Computed values

crystal & symmetry & case & functional & result & measured \\
\hline
Bi1 Co2 Ga1 O5 & No. 61 & - & r2SCAN+U+rVV10 & ΔH_f -1.49 eV atom⁻¹ & - \\
CmCo3B2 & No. 191 & - & DFT-r2SCAN & bulk modulus K 204 GPa & - \\
RuSi2 & C2/m & - & the learned potential PET-MAD, at its own relaxed structure and not DFT's & equilibrium volume predicted by a machine-learned interatomic potential 13.86 Å³ per atom; MLFF-predicted E_form after MLFF relaxation -0.507 eV atom⁻¹; MLIP energy above competing phases (MLIP-relaxed structures) 45 meV/atom & RuSi2 (phase not stated): formation enthalpy = -16 kcal/mol, or -0.231 eV/atom (298 K) \\
La1 Lu2 N3 & No. 164 & - & DFT-r2SCAN & ΔH_f -1.80 eV atom⁻¹ & - \\
ordered PdSe0.5S0.5 & No. 26 & - & r2SCAN+rVV10 & computed minimum direct energy gap 0.58 eV & - \\
Al2 H12 K3 Na2 Rb1 & No. 224 & - & DFT-r2SCAN & bulk modulus K 29 GPa & - \\
lithium borocarbide (LiBC) & No. 194 & - & diffusion Monte Carlo on cohesion (with LDA's fixed nodes) & atomisation energy per atom calculated with diffusion QMC 5.53 eV atom⁻¹ & - \\
Al1 Fe1 In2 O6 & No. 73 & - & r2SCAN+U & bulk modulus K 189 GPa & - \\
O6 Pt1 Y2 Zr1 & No. 12 & - & DFT-HSE06 & computed minimum direct energy gap 2.92 eV; computed band gap with SOC 2.64 eV & - \\
Cl5 Ir1 Ni1 & No. 12 & - & r2SCAN+U+rVV10 & largest atomic magnetic moment 1.66 μB; magnetic polarization J 0.00 T; energy advantage of parallel spin alignment over the best alternative arrangement -4.3 meV per magnetic atom & - \\
Al2 Hf3 N5 & No. 160 & - & DFT-r2SCAN & theoretical density 9.73 g/cm³; decomposition energy (negative if stable) 65 meV/atom; cohesion energy 6.76 eV atom⁻¹; density of states at the Fermi level 0.07 per eV per atom & - \\
Mn3 O8 Re1 & No. 164 & (01-11) face & DFT-r2SCAN & surface energy γ 0.76 J m-2 & - \\